First-principles data

YPt4Au8 [I4/mmm]
functional: r²SCAN
interband ε2 (3 eV): 11
interband ε2 (5 eV): 6.0

Ti4ZnGeN2 [P-6m2]
functional: r²SCAN
interband ε2 (0.5 eV): 69
interband ε2 (0.75 eV): 56
interband ε2 (1 eV): 46
interband ε2 (1.25 eV): 32
interband ε2 (1.5 eV): 26
interband ε2 (2 eV): 18